{"formula": "monoclinic Rb₂NbO₃", "sg": "C2/m", "xc": "r2SCAN meta-GGA", "compression modulus [GPa]": 53}
{"formula": "monoclinic SrZrW₂N₆", "sg": "C2/c", "case": "(221̄) face", "xc": "r2SCAN meta-GGA", "remark": "perhaps lowered by a distortion", "surface energy σ [J m⁻²]": 1.19}